DFT results

[DFT-PBE] Sc2Ru3Cu3C2 (space group #47): heat of formation = -0.1 eV atom⁻¹
[DFT-PBEsol] AgInSn (space group #8) (remark: doubtful: it includes the strain energy of another functional's geometry): heat of formation = 0.0 eV atom⁻¹
[DFT-PBE] Hf3SnO8 (space group #65): heat of formation = -2.9 eV atom⁻¹
[DFT-PBEsol] Pb3Se2Te (space group #12), C2/m-ordered: heat of formation = -0.5 eV atom⁻¹
[PET-OMAD-S (machine-learned potential)] C5Si3 (space group #156): heat of formation = 0.5 eV atom⁻¹
[PET-OMat-S (machine-learned potential)] SnSi3C2Ge2 (space group Pm): heat of formation = 0.2 eV atom⁻¹
[r2SCAN+rVV10] WRuAgAl (space group F-43m) (remark: doubtful: it includes the strain energy of another functional's geometry): heat of formation = 0.2 eV atom⁻¹
[PBE+U] MgMn3Ge2O8 (space group #12): heat of formation = -2.2 eV atom⁻¹
[WC] Sc2InN3 (space group #139) (remark: doubtful: it includes the strain energy of another functional's geometry): heat of formation = -1.5 eV atom⁻¹
[DFT-PBEsol] SiC (silicon carbide) (space group #156): heat of formation = 0.5 eV atom⁻¹; vs expt.: SiC (β, cubic, F-43m): formation enthalpy = -65.3 kJ/mol (298 K)
[DFT-PBE] Co2Ni2B3 (space group C2/c): heat of formation = -0.3 eV atom⁻¹
[DFT (LDA)] ordered BeSn0.5Si0.5N2 (space group #39): heat of formation = -1.0 eV atom⁻¹